Simulation summary

crystal  space group  theory  calculated electronic band gap [eV]
ZrTaO4  I41md  HSE06  0.82
Rb3Ag4Br9  R-3m  HSE06  0.00